DFT results

Task: estimate the HSE06+SOC result for Al0.375Ga0.625As0.0625Sb0.9375/InAs on GaSb(001).
Answer: CBM of the second layer relative to the first layer -1.16 eV, VBM of the first layer relative to the second layer 0.410 eV, calculated energy gap of the first layer 1.01 eV and calculated energy gap of the second layer 0.263 eV

Q: What does HSE06+SOC give for In0.125Ga0.875Sb/Al0.3125Ga0.6875Sb on In0.3125Ga0.6875Sb(001)?
A: The CBM of the second layer relative to the first layer is 0.341 eV, the VBM of the first layer relative to the second layer is 0.129 eV, the calculated energy gap of the first layer is 0.250 eV and the calculated energy gap of the second layer is 0.720 eV.

Q: What does HSE06+SOC give for the InxGa1−xAs (x = 0.125)–In0.25Al0.375Ga0.375As0.75P0.25 heterointerface grown on GaAs(001)?
A: The CBM of the second layer relative to the first layer is 0.374 eV, the VBM of the first layer relative to the second layer is 0.311 eV, the calculated energy gap of the first layer is 1.09 eV and the calculated energy gap of the second layer is 1.77 eV.

Task: estimate the HSE06+SOC result for the GaN–In0.0625Al0.5Ga0.4375N heterointerface grown on GaN(10−10).
Answer: CBM of the second layer relative to the first layer 0.289 eV, calculated energy gap of the first layer 3.22 eV and calculated energy gap of the second layer 3.66 eV

Task: estimate the HSE06+SOC result for the AlxGa1−xAs (x = 0.125)–AlxGa1−xAs (x = 0.625) heterointerface grown on GaAs(110).
Answer: CBM of the second layer relative to the first layer 0.225 eV, VBM of the first layer relative to the second layer 0.287 eV, calculated energy gap of the first layer 1.44 eV and calculated energy gap of the second layer 1.95 eV

Task: estimate the HSE06+SOC result for the ZnSe1−xTex (x = 0.3125)–Hg0.0625Zn0.9375Se0.9375Te0.0625 heterointerface grown on ZnSe(001).
Answer: CBM of the second layer relative to the first layer -0.270 eV, VBM of the first layer relative to the second layer 0.391 eV, calculated energy gap of the first layer 1.83 eV and calculated energy gap of the second layer 1.95 eV

Q: What does HSE06+SOC give for the AlAs1−xSbx (x = 0.625)–AlSb heterointerface grown on AlAs0.375Sb0.625(001)?
A: The CBM of the second layer relative to the first layer is 0.0747 eV, the VBM of the first layer relative to the second layer is -0.326 eV, the calculated energy gap of the first layer is 1.49 eV and the calculated energy gap of the second layer is 1.24 eV.

Q: What does HSE06+SOC give for the Cd0.25Mg0.75S0.9375Se0.0625–Hg0.1875Zn0.5625Cd0.25S heterointerface grown on GaAs(001)?
A: The CBM of the second layer relative to the first layer is -0.763 eV, the VBM of the first layer relative to the second layer is -0.654 eV, the calculated energy gap of the first layer is 3.59 eV and the calculated energy gap of the second layer is 2.17 eV.

Task: estimate the HSE06+SOC result for the AlxGa1−xN (x = 0.0625)–GaN heterointerface grown on AlN(0001).
Answer: CBM of the second layer relative to the first layer -0.0721 eV, calculated energy gap of the first layer 3.45 eV and calculated energy gap of the second layer 3.32 eV

Q: What does HSE06+SOC give for the GaAs1−xSbx (x = 0.6875)–AlAs1−xSbx (x = 0.75) heterointerface grown on Al0.5625Ga0.4375Sb(001)?
A: The CBM of the second layer relative to the first layer is 0.624 eV, the VBM of the first layer relative to the second layer is 0.487 eV, the calculated energy gap of the first layer is 0.227 eV and the calculated energy gap of the second layer is 1.34 eV.

Task: estimate the HSE06+SOC result for the GaAs–Al0.125Ga0.875As0.6875P0.3125 heterointerface grown on GaAs(001).
Answer: CBM of the second layer relative to the first layer 0.233 eV, VBM of the first layer relative to the second layer 0.156 eV, calculated energy gap of the first layer 1.30 eV and calculated energy gap of the second layer 1.69 eV

Q: What does HSE06+SOC give for the GaSb–GaAs1−xSbx (x = 0.875) heterointerface grown on GaAs0.375Sb0.625(001)?
A: The CBM of the second layer relative to the first layer is -0.154 eV, the VBM of the first layer relative to the second layer is 0.0829 eV, the calculated energy gap of the first layer is 0.696 eV and the calculated energy gap of the second layer is 0.624 eV.